DFT results

According to r²SCAN on r²SCAN+rVV10 geometries, a C atom (in C3H9Si; bonded to 3 H and Si; one of 3 alike) of reacted SiMe3Cl (split into C3H9Si (on F) and Cl (on Zn)) on fluorinated wurtzite ZnO(10-10), with 11.9 F per nm² (coverage 0.75 per nm²) (remark: the surface is metastable, as it has a lower form; other products may be lower) has a C Bader charge (ground state) of -0.76 e, a Bader charge on C in the core-hole state, including the charge of the hole of -1.42 e and a Bader electrons gained by the adsorbate upon core-hole creation (overestimates the charge transfer) of 0.10.